## barium zinc copper hydride Ba4ZnCuH12 in Cmmm
MACE-MPA-0 (machine-learned potential) results
energy of formation: -0.41 eV/atom

## Bi4PtNiRu2Ti4 in I-4
HSE06 hybrid DFT results
energy of formation: -0.52 eV/atom

## copper antimonide Cu5Sb in C2/m
DFT-LDA results
remark: doubtful: it includes the strain energy of another functional's geometry
energy of formation: 0.08 eV/atom

## Hf-Cu compound HfCu2 in I4/mmm
vdW-DF-cx results
remark: doubtful: it includes the strain energy of another functional's geometry
energy of formation: -0.14 eV/atom

## Ag2CaGeSi in I4mm
DFT-LDA results
remark: doubtful: it includes the strain energy of another functional's geometry
energy of formation: -0.36 eV/atom

## indium gallium phosphide In4GaP5 in I-4m2
r2SCAN meta-GGA results
energy of formation: -0.39 eV/atom

## V-Ru compound VRu3 in P63/mmc
HSE06 hybrid DFT results
remark: doubtful: it includes the strain energy of another functional's geometry
energy of formation: -0.13 eV/atom

## Cr2Se2ClI in Pmm2, 2D form, layer number N = 1
r2SCAN+rVV10 results
energy of formation: -0.96 eV/atom

## lithium hafnium zirconium nitride Li2HfZr3N6 in Cm
SCAN results
remark: doubtful: it includes the strain energy of another functional's geometry
energy of formation: -1.74 eV/atom

## Sn2Ge2Si9C in Cm
r2SCAN meta-GGA results
energy of formation: 0.19 eV/atom

## Fe-Co-Ni compound Fe4Co3Ni9 in R-3m
HSE06 hybrid DFT results
energy of formation: -0.22 eV/atom

## Ga6Y2As3N5 in Amm2
mBEEF results
remark: doubtful: it includes the strain energy of another functional's geometry
energy of formation: -0.55 eV/atom

## vanadium iron carbide VFe5C2 in P21
SevenNet-0 (machine-learned potential) results
energy of formation: -0.15 eV/atom

## lithium yttrium lutetium fluoride Li2YLuF8 in I-4
WC results
energy of formation: -3.87 eV/atom

## barium molybdenum tungsten selenide Ba2MoW5Se6 in Pm
PET-MAD-S 1.6 (machine-learned potential) results
energy of formation: -0.79 eV/atom

## Cr-Mo-Pt compound CrMoPt6 in P-6m2
TM results
energy of formation: -0.21 eV/atom